{"formula": "polar orthorhombic (Pca21) Hf0.5Zr0.5O2 with Si on 3.12% of the cation sites and Ce on 3.12% of the cation sites", "case": "stress-free, one quasi-random Hf15Zr15SiCeO64 cell, uniform polarization reversal with oxygen crossing the cation planes, through Pbcm", "xc": "r2SCAN+rVV10", "remark": "not checked against measurements", "activation barrier for ferroelectric switching [meV per formula unit]": 158.7, "energy difference between the reversed and initial states at fixed dopant positions [meV per formula unit]": 5.8, "spontaneous polarisation along c, taken as half the switched charge [μC cm⁻²]": 72.4}